SnZr2, (100) slab, about 8 Å thick, with Al for the outermost Sn by HSE06 -> work function Φ 3.53 eV
Sc4As2PSe [P4/mmm] by PBEsol -> E_f -1.56 eV atom⁻¹